With r2SCAN, we obtain for NiPdAl (P4/nmm) an absorption cross section per unit volume of a small sphere in water from 400 to 700 nm of 19 μm²/μm³ and an absorption cross section per unit volume of a small sphere in water from 700 to 1350 nm of 7.5 μm²/μm³.
With r2SCAN, we obtain for rhombohedral Co1 Ga4 (R-3m, #166) an absorption cross section per unit volume of a small sphere in water from 400 to 700 nm of 9.6 μm²/μm³ and an absorption cross section per unit volume of a small sphere in water from 700 to 1350 nm of 3.5 μm²/μm³.